First-principles data

1. tetragonal MgZnSn2As4 in I-4, #82: r2SCAN+rVV10 linear strain along a (%) per 1% increase in volume 0.35, percentage lattice strain Δc/c at 1% volume dilatation 0.31
2. BiSbTe3 in P21/m: r2SCAN+rVV10 linear strain along a (%) per 1% increase in volume 0.44, percentage b-axis strain at 1% volumetric strain 0.22, percentage lattice strain Δc/c at 1% volume dilatation 0.38
3. NiAs-type magnesium telluride: r2SCAN+rVV10 linear strain along a (%) per 1% increase in volume 0.34, percentage lattice strain Δc/c at 1% volume dilatation 0.32
4. hexagonal Pd2Ge in P-62m: r2SCAN meta-GGA linear strain along a (%) per 1% increase in volume 0.20, percentage lattice strain Δc/c at 1% volume dilatation 0.59
5. orthorhombic HoCoGe in Pnma, #62: r2SCAN meta-GGA linear strain along a (%) per 1% increase in volume 0.34, percentage b-axis strain at 1% volumetric strain 0.24, percentage lattice strain Δc/c at 1% volume dilatation 0.42
6. hexagonal ScPtIn in P-62m, #189: r2SCAN meta-GGA linear strain along a (%) per 1% increase in volume 0.17, percentage lattice strain Δc/c at 1% volume dilatation 0.65
7. tetragonal tungsten oxytrichloride (WOCl3) in P42/mnm, #136: r2SCAN+U+rVV10 linear strain along a (%) per 1% increase in volume 0.49, percentage lattice strain Δc/c at 1% volume dilatation 0.02
8. LiNbO3-type ZnSnO3 in R3c: r2SCAN meta-GGA linear strain along a (%) per 1% increase in volume 0.28, percentage lattice strain Δc/c at 1% volume dilatation 0.44
9. tetragonal MnGa2 in P4/mmm, #123: r2SCAN meta-GGA linear strain along a (%) per 1% increase in volume 0.40, percentage lattice strain Δc/c at 1% volume dilatation 0.21
10. In2SbAs in I-42d: r2SCAN+rVV10 linear strain along a (%) per 1% increase in volume 0.34, percentage lattice strain Δc/c at 1% volume dilatation 0.33
11. β-BiFeO3 in Pnma: r2SCAN+U linear strain along a (%) per 1% increase in volume 0.35, percentage b-axis strain at 1% volumetric strain 0.34, percentage lattice strain Δc/c at 1% volume dilatation 0.31
12. monoclinic rubidium disilicate (Rb2Si2O5) in C2/c, #15: r2SCAN meta-GGA linear strain along a (%) per 1% increase in volume 0.21, percentage b-axis strain at 1% volumetric strain 0.44, percentage lattice strain Δc/c at 1% volume dilatation 0.35
13. rhombohedral Sr3W2O9 in R-3c, #167: r2SCAN meta-GGA linear strain along a (%) per 1% increase in volume 0.29, percentage lattice strain Δc/c at 1% volume dilatation 0.42
14. monoclinic ZnBeS2 in Cm, #8: r2SCAN meta-GGA linear strain along a (%) per 1% increase in volume 0.33, percentage b-axis strain at 1% volumetric strain 0.36, percentage lattice strain Δc/c at 1% volume dilatation 0.31
15. hexagonal Au2InGa2 in P63/mmc, #194: r2SCAN meta-GGA linear strain along a (%) per 1% increase in volume 0.39, percentage lattice strain Δc/c at 1% volume dilatation 0.22
16. triclinic CuV3O8 in P-1, #2: r2SCAN meta-GGA linear strain along a (%) per 1% increase in volume 0.04, percentage b-axis strain at 1% volumetric strain 0.40, percentage lattice strain Δc/c at 1% volume dilatation 0.83
17. monoclinic YAgW2O8 in C2/m, #12: r2SCAN meta-GGA linear strain along a (%) per 1% increase in volume 0.40, percentage b-axis strain at 1% volumetric strain 0.36, percentage lattice strain Δc/c at 1% volume dilatation 0.37
18. γ-Nb4N3 in I4/mmm: r2SCAN meta-GGA linear strain along a (%) per 1% increase in volume 0.34, percentage lattice strain Δc/c at 1% volume dilatation 0.33
19. rhombohedral Sc3VO6 in R-3, #148: r2SCAN+U linear strain along a (%) per 1% increase in volume 0.31, percentage lattice strain Δc/c at 1% volume dilatation 0.39
20. trigonal Ba3Fe3TaSi2O14 in P321, #150: r2SCAN+U linear strain along a (%) per 1% increase in volume 0.39, percentage lattice strain Δc/c at 1% volume dilatation 0.21
21. tetragonal Hf5Te4 in I4/m, #87: r2SCAN meta-GGA linear strain along a (%) per 1% increase in volume 0.33, percentage lattice strain Δc/c at 1% volume dilatation 0.34
22. vanadium dioxide(A) in P4/ncc, #130: r2SCAN+U linear strain along a (%) per 1% increase in volume 0.45, percentage lattice strain Δc/c at 1% volume dilatation 0.11
23. hexagonal vanadium monosulfide (VS) in P63/mmc, #194: r2SCAN meta-GGA linear strain along a (%) per 1% increase in volume 0.40, percentage lattice strain Δc/c at 1% volume dilatation 0.20
24. hexagonal ZrMn2 in P63/mmc, #194: r2SCAN meta-GGA linear strain along a (%) per 1% increase in volume 0.33, percentage lattice strain Δc/c at 1% volume dilatation 0.33
25. stannite-type Cu2CdSnTe4: r2SCAN+rVV10 linear strain along a (%) per 1% increase in volume 0.34, percentage lattice strain Δc/c at 1% volume dilatation 0.32
26. In2S3 in R-3c: r2SCAN meta-GGA linear strain along a (%) per 1% increase in volume 0.29, percentage lattice strain Δc/c at 1% volume dilatation 0.41
27. orthorhombic copper gallium sulfide (CuGaS2) in Pmn21, #31: r2SCAN meta-GGA linear strain along a (%) per 1% increase in volume 0.34, percentage b-axis strain at 1% volumetric strain 0.33, percentage lattice strain Δc/c at 1% volume dilatation 0.33
28. GeSb2Te4 in R3m: r2SCAN+rVV10 linear strain along a (%) per 1% increase in volume 0.17, percentage lattice strain Δc/c at 1% volume dilatation 0.67
29. hexagonal CaTa4O11 in P6322, #182: r2SCAN meta-GGA linear strain along a (%) per 1% increase in volume 0.36, percentage lattice strain Δc/c at 1% volume dilatation 0.28
30. tetragonal In2AlP3 in I-4m2, #119: r2SCAN meta-GGA linear strain along a (%) per 1% increase in volume 0.33, percentage lattice strain Δc/c at 1% volume dilatation 0.34
31. tetragonal SmPd2Ge2 in I4/mmm, #139: r2SCAN meta-GGA linear strain along a (%) per 1% increase in volume 0.40, percentage lattice strain Δc/c at 1% volume dilatation 0.20
32. eta-manganese(II) nitride: r2SCAN meta-GGA linear strain along a (%) per 1% increase in volume 0.35, percentage lattice strain Δc/c at 1% volume dilatation 0.29